* monoclinic Zn<sub>5</sub>Se<sub>3</sub>STe in Cm, biaxially strained by -1% in the (001) plane: r2SCAN meta-GGA distance from S to its farthest first-shell neighbor 2.378 Å, (001) out-of-plane strain 1.080 %
* monoclinic Sn<sub>3</sub>Pb<sub>3</sub>S<sub>2</sub>Se<sub>4</sub> in C2, biaxially strained by -1% in the (010) plane: r2SCAN meta-GGA distance from S to its farthest first-shell neighbor 3.218 Å, (010) out-of-plane strain 0.926 %
* monoclinic Ag<sub>2</sub>Al<sub>2</sub>SSe<sub>3</sub> in C2, under uniaxial strain of +1.2% in the [100] direction: r2SCAN meta-GGA distance from S to its farthest first-shell neighbor 2.545 Å, mean lateral strain ε<sub>lat</sub> -0.453 %
* GaPOS3 in P1, +2.4% uniaxial strain along [001]: r2SCAN meta-GGA distance from S to its farthest first-shell neighbor 2.289 Å, mean lateral strain ε<sub>lat</sub> -0.398 %